DFT results

Calculations on WFe (Cmmm) ((001)-plane biaxial strain: -3.6%) with MACE-MPA-0 (machine-learned potential) yield a volume of 13.2 Å3/atom.
With revTPSS, we obtain for Si₇C₃ (R3m) ((0001)-plane biaxial strain: +1.5%) a density of states within about 0.2 eV of the Fermi energy of 0.190 states/eV per atom.
With DFT (PBEsol), we obtain for MgZn (P-6m2) (remark: doubtful: it includes the strain energy of another functional's geometry) a ΔEf of 0.02 eV atom⁻¹. Experiment gives MgZn (phase not stated) a formation enthalpy of -17.6 kJ/mol.
With SevenNet-0 (machine-learned potential), we obtain for Ga₆AlP₂As₅ (R3m) (uniaxially strained by +2% along [0001]) a volume of 23.1 Å3/atom.
With DFT (PBEsol), we obtain for InGaAlAs₃ (Cm) (uniaxially strained by +0.5% along [001]) an orientationally averaged effective hole mass (harmonic average) of 0.089 mₑ, an E_strain of 0.114 meV per atom and a longitudinal stress in uniaxial tension (+) or compression (−) of 0.327 GPa.
Calculations on PtSe₂ (P3̄m1) (with the lattice vectors of PtS₂) with PBE+D3(BJ) yield a mean nearest-neighbor separation of 2.465 Å and a ⟨d⟩ from the Se site to its 3 NNs of 2.465 Å.
Calculations on Heusler Rh₂CuSn with DFT (PBE) yield a density of states within about 0.2 eV of the Fermi energy of 0.401 states/eV per atom and a Fermi-surface average of vF of 5.081 10⁵ m/s.
With HSE06@PBE, we obtain for ordered LiTa₀.₅Nb₀.₅O₃ (I4mm) a calculated Eg of 3.95 eV.
With r2SCAN meta-GGA, we obtain for ordered Ge₀.₇₅Si₀.₂₅ (C2/m) (under uniaxial strain of +3% in the [001] direction, other dimensions fixed) (remark: without LO-TO splitting) an ω_max(Γ) of 454 1/cm.
Calculations on CoZnSnO₄ (Imma) with PBE+U yield a net magnetic moment μ of 0.00 μB per atom.
Calculations on CuPt-ordered In₀.₅Ga₀.₅Sb with DFT (PBE) yield a volume of 33.5 Å3/atom.
With PBE+D3(BJ), we obtain for ordered AgAlSe₀.₅S₁.₅ (C2) a calculated Eg of 1.73 eV.